| formula | space group | theory | computed band-gap energy [eV] | experiment |
|---|---|---|---|---|
| Na2AuAs | Cmcm | HSE06 hybrid DFT | 0.63 | - |
| YZrO₃ | C2, monoclinic | HSE06 hybrid DFT | 1.20 | - |
| Fe₈AuSe₁₅ | P1, triclinic | HSE06 hybrid DFT | 0.35 | - |
| TlGaSe₂ | I4/mcm, tetragonal | HSE06 hybrid DFT | 1.03 | TlGaSe2 (monoclinic, C2/c): band gap = 1.95 eV (indirect) |
| CuVO₃ | C2/c, monoclinic | HSE06 hybrid DFT | 2.12 | - |
| Mg₃Nb₂O₈ | C2/m, monoclinic | HSE06 hybrid DFT | 5.92 | - |
| Y₂Be₂GeO₇ | P4̄2₁m, tetragonal | HSE06 hybrid DFT | 6.41 | - |
| Hg₂ZnTe₃ | Cc, monoclinic | HSE06 hybrid DFT | 0.58 | - |